formula  system  functional  remark  initial-state O 1s core-level binding energy shift relative to the O average in the defect-free film [eV]  initial-state chemical shift of the O 1s XPS binding energy from the same atom's defect-free value [eV]
InGaZnO4 quenched into the amorphous state at 270 K ps⁻¹  O atom (neighbours Ga at 1.81 Å (which has 4 O), Ga at 1.82 Å (4 O), Zn at 2.00 Å (4 O); 2.37 Å from the defect) at an O vacancy (charge +2; the missing O was bonded to 1 In, 1 Ga and 1 Zn; nearest metals Zn at 2.0 Å, In at 2.3 Å, Ga at 2.5 Å, Zn at 3.1 Å and In at 3.3 Å)  r2SCAN  not checked against measurements; a learned potential made the glass; without the cell's charged background, about 0.2 eV higher per unit of positive charge; with the core hole its sign may differ  0.82  0.72